formula & symmetry & method & result \\
\hline
SrInAsO & R3m & r²SCAN & theoretical density 5.18 g/cm³; signed distance to the hull of all other phases (positive above) 18 meV/atom; cohesion energy 4.14 eV atom⁻¹ \\
zinc palladium chloride (ZnPdCl5) & I-4 & PBE & theoretical density 3.62 g/cm³; signed distance to the hull of all other phases (positive above) 46 meV/atom; cohesion energy 2.41 eV atom⁻¹; DOS at EF 0.10 per eV per atom \\